r2SCAN meta-GGA run on Ce₃GeO₈ (space group #121), neutral cerium vacancy, Ce-rich regime finished: E_f = 14.41 eV
PBE0 run on Lu₁₇Al₆TcO₃₆ (space group #1) (remark: the magnetic order is undecided) finished: largest atomic magnetic moment = 1.25 μ_B, μ_0M = 0.03 T
r2SCAN meta-GGA run on Ag₂Te₄O₁₁ (space group #2) finished: formation energy per atom = -0.88 eV atom⁻¹
HSE06 hybrid DFT run on Zn₃Mn₉O₁₆ (space group #115) (remark: the magnetic order is undecided) finished: largest atomic magnetic moment = 4.05 μ_B, μ_0M = 0.19 T, energy change from FM to the most stable non-FM ordering = -55 meV per magnetic atom
r2SCAN meta-GGA run on tetragonal AgInS₂ (211) surface finished: E_surf = 0.55 J m-2
r2SCAN meta-GGA run on ZrGe₂ (021) surface (space group #63) finished: vacuum work function = 4.66 eV
r2SCAN+rVV10 run on MgHgSn2P4 (space group I-4), (100) surface finished: depth of the conduction band minimum below the vacuum level in semilocal DFT = 4.65 eV, semilocal ionization energy = 5.64 eV
the study of a defect (r2SCAN, along one configuration coordinate) run on Mg3V2O8 (space group Cmce), Cr on V's site finished: full width at half maximum of the defect emission at 300 K = 0.72 eV, HR factor of the defect = 12.1
r2SCAN meta-GGA run on Ca₂Pt₇InP₃ (space group #119) finished: net magnetization = 0.00 μ_B/atom
DFT (PBEsol) run on Ti3B4 (space group Immm) finished: incompressibility = 237 GPa
r2SCAN meta-GGA run on LiTi3N4 (space group Cmmm), neutral N vacancy finished: M_tot(with vacancy) − M_tot(pristine) = 0.00 μ_B
r2SCAN+rVV10 run on ordered AgIn₀.₅Ga₀.₅Te₂ (space group #82) finished: elongation of the crystal's equilibrium form = 1.17, degree of flatness of the equilibrium particle shape = 1, proportion of the equilibrium particle surface occupied by the dominant facet type = 41 %, average surface energy γ_avg of the Wulff particle = 0.41 J m-2, energy of formation for a particle 5 nanometres in size = -0.205 eV atom⁻¹, Wadell sphericity of the Wulff polyhedron = 0.93
a fit to the RPA's screening (on r2SCAN's bands) run on C₂N₂ (space group #61) finished: screening wave vector = 1.30 Å⁻¹
r2SCAN meta-GGA run on CaMo₂O₄ (space group #119) finished: mass density = 6.02 g/cm³, E_compound − E_competing phases = 172 meV per atom, cohesive energy per atom = 5.73 eV atom⁻¹
r2SCAN meta-GGA run on Sc₈C₄N (space group #166) finished: largest atomic magnetic moment = 0.05 μ_B, μ_0M = 0.06 T, unsigned degree of spin polarisation at E_F = 51 %
HSE06 hybrid DFT run on Mg₂GaSbN₄ (space group #31) finished: calculated E_g^dir = 2.70 eV, calculated energy gap including spin-orbit interaction = 2.69 eV, mass density = 4.81 g/cm³, E_compound − E_competing phases = 30 meV per atom
r2SCAN meta-GGA run on Ce3Rh4 (space group R-3), (10-11) surface finished: vacuum work function = 3.06 eV
r2SCAN meta-GGA run on IrCu63 (space group Fm-3m), no spin finished: formation energy per atom = 0.00 eV atom⁻¹
G₀W₀@r2SCAN (with r2SCAN's spin-orbit coupling added) run on Mg₂InSbN₄ (space group #7) finished: calculated spin-orbit-corrected G0W0 minimum direct gap = 2.62 eV, calculated ΔE_g (direct minus fundamental, SOC-corrected G0W0) = 0.00 eV
r2SCAN meta-GGA run on Zr₃Pd₄ (space group #148) finished: mass density = 9.18 g/cm³, E_compound − E_competing phases = 19 meV per atom, cohesive energy per atom = 5.49 eV atom⁻¹, density of states at the Fermi level = 0.55 per eV per atom
r2SCAN meta-GGA run on Fe₆CoGa (space group #123) (remark: 37% if the elements aren't told apart) finished: proportion of the equilibrium particle surface occupied by the dominant facet type = 21 %
r2SCAN, harmonic run on GdPd2In (space group Fm-3m) finished: lowest optical phonon frequency ω_opt(Γ) in r2SCAN (< 0 if imaginary) = 68 cm^-1, highest zone-centre mode frequency from r²SCAN, neglecting LO–TO splitting = 137 cm^-1, r2SCAN minimum phonon frequency ω_min over cell-doubling modes (< 0 if imaginary) = 30 cm^-1, wavenumber of the largest imaginary mode at the r²SCAN level (written as negative, 0 if absent) = 0 cm^-1, maximum phonon energy ħω_max (r²SCAN) = 150 cm^-1, mean vibrational frequency from the r²SCAN functional = 91 cm^-1
r2SCAN+rVV10 run on Sc₄SiS₂ (space group #63) finished: G-modulus = 53 GPa, elastic modulus (E) = 135 GPa
the study of a defect (r2SCAN, against HSE06's band edges) run on Cu₂CdSiSe₄ (space group #31), interstitial silver atom finished: defect formation enthalpy at mid-gap E_F under the growth conditions most favourable to the defect = 1.32 eV, formation energy of the interstitial with the Fermi level at midgap, referenced to the pure element = 1.32 eV